Compound & Symmetry & System & Theory & Density of states within about 0.2 eV of the Fermi energy [states/eV per atom] \\
\hline
CuInNiSn$_{2}$ & P3m1 & on the lattice of CuAuNiSn2 & PBEsol & 0.374 \\
TiCo$_{2}$RuSi$_{5}$ & P3m1 & - & PBEsol & 0.491 \\